First-principles data

amorphous In-Ga oxide (In:Ga = 2:1), O atom (neighbours Ga at 1.86 Å (which has 4 O), In at 2.25 Å (5 O), In at 2.35 Å (6 O), In at 2.41 Å (6 O); 2.4 Å from the defect) at an O vacancy (charge 0; the missing O was bonded to 1 In and 2 Ga; nearest metals Ga at 1.7 Å, Ga at 2.0 Å, In at 2.4 Å, In at 2.9 Å and Ga at 3.7 Å); r²SCAN with a full core hole (remark: such values missed their lab check; a learned potential made the glass; it may ionize in a larger cell); chemical shift of the O K absorption edge onset vs. the same atom with the defect absent -0.42 eV; centre-of-gravity shift of the O K-edge absorption spectrum with respect to the same atom in the defect-free cell -0.20 eV
amorphous InGaO_x (In/Ga = 1/5), O atom (of a hydroxyl; neighbours Ga at 1.89 Å (which has 4 O), Ga at 2.00 Å (5 O); H at 0.967 Å; 0.97 Å from the defect) at interstitial H (charge +1; as a hydroxyl; nearest metals Ga at 2.5 Å, Ga at 2.5 Å, Ga at 2.7 Å, Ga at 2.8 Å and Ga at 3.1 Å); LAK with a full core hole on r²SCAN geometries (remark: such values missed their lab check; a learned potential made the glass); chemical shift of the O K absorption edge onset vs. the same atom with the defect absent 1.16 eV; centre-of-gravity shift of the O K-edge absorption spectrum with respect to the same atom in the defect-free cell 0.71 eV
amorphous Ga-Zn oxide (Ga:Zn = 1:1), O atom (of a hydroxyl; neighbours Ga at 1.87 Å (which has 4 O), Ga at 2.06 Å (5 O); H at 0.972 Å; 0.97 Å from the defect) at interstitial H (charge +1; as a hydroxyl; nearest metals Ga at 2.4 Å, Ga at 2.4 Å, Ga at 2.9 Å, Ga at 3.1 Å and Ga at 3.7 Å); r²SCAN with a full core hole (remark: such values missed their lab check; a learned potential made the glass); chemical shift of the O K absorption edge onset vs. the same atom with the defect absent 1.74 eV; centre-of-gravity shift of the O K-edge absorption spectrum with respect to the same atom in the defect-free cell 0.68 eV
glassy Ga2O3, O atom (neighbours Ga at 1.88 Å (which has 4 O), Ga at 1.90 Å (4 O), Ga at 1.94 Å (4 O); 2.56 Å from the defect) at an O vacancy (charge 0; the missing O was bonded to 3 Ga; nearest metals Ga at 1.4 Å, Ga at 1.8 Å, Ga at 2.2 Å, Ga at 2.8 Å and Ga at 3.0 Å); r²SCAN with half a core hole (remark: such values missed their lab check; a learned potential made the glass); chemical shift of the O K absorption edge onset vs. the same atom with the defect absent -0.39 eV; centre-of-gravity shift of the O K-edge absorption spectrum with respect to the same atom in the defect-free cell -0.24 eV
amorphous GaZnO_x (Ga/Zn = 1/5), O atom (neighbours Ga at 1.89 Å (which has 4 O), Zn at 1.97 Å (3 O), Zn at 2.06 Å (4 O), Zn at 2.28 Å (5 O); 2.22 Å from the defect) at an O vacancy (charge +2; the missing O was bonded to 4 Zn; nearest metals Zn at 2.1 Å, Zn at 2.4 Å, Zn at 2.6 Å, Zn at 3.0 Å and Ga at 3.2 Å); LAK with a full core hole on r²SCAN geometries (remark: such values missed their lab check; a learned potential made the glass; includes a lasting rearrangement of the glass); chemical shift of the O K absorption edge onset vs. the same atom with the defect absent -0.24 eV; centre-of-gravity shift of the O K-edge absorption spectrum with respect to the same atom in the defect-free cell -0.29 eV
amorphous GaZnO_x (Ga/Zn = 5/1), O atom (neighbours Ga at 1.89 Å (which has 4 O), Ga at 1.90 Å (4 O), Ga at 2.02 Å (5 O), Ga at 2.05 Å (5 O); 3.69 Å from the defect) at an O vacancy (charge +2; the missing O was bonded to 3 Ga; nearest metals Ga at 1.8 Å, Ga at 1.9 Å, Ga at 2.6 Å, Ga at 3.2 Å and Ga at 3.3 Å); r²SCAN with half a core hole (remark: such values missed their lab check; a learned potential made the glass; includes a lasting rearrangement of the glass); chemical shift of the O K absorption edge onset vs. the same atom with the defect absent 0.69 eV; centre-of-gravity shift of the O K-edge absorption spectrum with respect to the same atom in the defect-free cell -0.04 eV
amorphous In-Ga-Zn oxide (In:Ga:Zn = 5:1:6), O atom (neighbours Zn at 1.88 Å (which has 3 O), In at 2.06 Å (4 O), In at 2.12 Å (5 O); 2.43 Å from the defect) at an O vacancy (charge +2; the missing O was bonded to 3 In and 1 Ga; nearest metals In at 2.4 Å, In at 2.5 Å, Ga at 2.6 Å, In at 2.8 Å and Zn at 3.4 Å); r²SCAN with half a core hole (remark: such values missed their lab check; a learned potential made the glass); chemical shift of the O K absorption edge onset vs. the same atom with the defect absent -0.15 eV; centre-of-gravity shift of the O K-edge absorption spectrum with respect to the same atom in the defect-free cell -0.29 eV
reduced-density amorphous InGaZnO4 (ρ = 4.75 g cm⁻³), O atom (neighbours Ga at 1.82 Å (which has 4 O), Ga at 1.83 Å (4 O); 3.11 Å from the defect) at an O vacancy (charge 0; the missing O was bonded to 2 In, 1 Ga and 1 Zn; nearest metals Ga at 2.0 Å, Zn at 2.5 Å, In at 2.6 Å, In at 2.9 Å and Zn at 3.3 Å); r²SCAN with a full core hole (remark: such values missed their lab check; a learned potential made the glass); chemical shift of the O K absorption edge onset vs. the same atom with the defect absent -0.80 eV; centre-of-gravity shift of the O K-edge absorption spectrum with respect to the same atom in the defect-free cell -0.01 eV
amorphous InGaO_x (In/Ga = 1/2), O atom (neighbours Ga at 1.78 Å (which has 4 O), Ga at 1.79 Å (4 O); 3.12 Å from the defect) at an O vacancy (charge +2; the missing O was bonded to 2 In and 1 Ga; nearest metals In at 2.2 Å, In at 2.3 Å, Ga at 2.8 Å, Ga at 3.3 Å and Ga at 3.5 Å); r²SCAN with half a core hole (remark: such values missed their lab check; a learned potential made the glass; includes a lasting rearrangement of the glass); chemical shift of the O K absorption edge onset vs. the same atom with the defect absent -1.49 eV; centre-of-gravity shift of the O K-edge absorption spectrum with respect to the same atom in the defect-free cell -0.60 eV
glassy In2O3, O atom (neighbours In at 2.07 Å (which has 4 O), In at 2.11 Å (5 O), In at 2.14 Å (5 O); 2.1 Å from the defect) at an O vacancy (charge +2; the missing O was bonded to 4 In; nearest metals In at 2.2 Å, In at 2.6 Å, In at 2.7 Å, In at 2.8 Å and In at 3.6 Å); r²SCAN with a full core hole (remark: such values missed their lab check; a learned potential made the glass; includes a lasting rearrangement of the glass); chemical shift of the O K absorption edge onset vs. the same atom with the defect absent 0.22 eV; centre-of-gravity shift of the O K-edge absorption spectrum with respect to the same atom in the defect-free cell -0.20 eV
amorphous InZnO_x (In/Zn = 2/1), O atom (of a hydroxyl; neighbours In at 2.19 Å (which has 6 O), In at 2.22 Å (6 O), In at 2.25 Å (6 O); H at 1.012 Å; 1.01 Å from the defect) at interstitial H (charge +1; as a hydroxyl; nearest metals In at 2.6 Å, In at 2.7 Å, In at 2.8 Å, In at 2.9 Å and In at 3.0 Å); r²SCAN with half a core hole (remark: such values missed their lab check; a learned potential made the glass); chemical shift of the O K absorption edge onset vs. the same atom with the defect absent 1.75 eV; centre-of-gravity shift of the O K-edge absorption spectrum with respect to the same atom in the defect-free cell 1.83 eV
amorphous GaZnO_x (Ga/Zn = 2/1), O atom (of a hydroxyl; neighbours Ga at 1.88 Å (which has 4 O), Zn at 2.02 Å (4 O); H at 0.980 Å; 0.98 Å from the defect) at interstitial H (charge +1; as a hydroxyl; nearest metals Ga at 2.4 Å, Zn at 2.4 Å, Ga at 2.6 Å, Ga at 3.1 Å and Ga at 3.3 Å); r²SCAN with half a core hole (remark: such values missed their lab check; a learned potential made the glass); chemical shift of the O K absorption edge onset vs. the same atom with the defect absent 2.20 eV; centre-of-gravity shift of the O K-edge absorption spectrum with respect to the same atom in the defect-free cell 1.36 eV